First-principles data

Formula & Symmetry & System & Functional & Energy of the first inflection in the sulfur K-edge XANES calculated with HSE06 [eV] & S K-edge first-peak energy (HSE06) [eV] & First-peak cross-section of the S K-edge XANES (HSE06) [Mb] & HSE06 S K-edge XANES main peak position [eV] \\
\hline
trifluorosulfonium tetrafluoroborate ((SF$_{3}$)(BF$_{4}$)) & Pnma & element: S, hole: whole & HSE06, with a whole hole & 2476.1 & 2476.7 & 1.139 & 2476.7 \\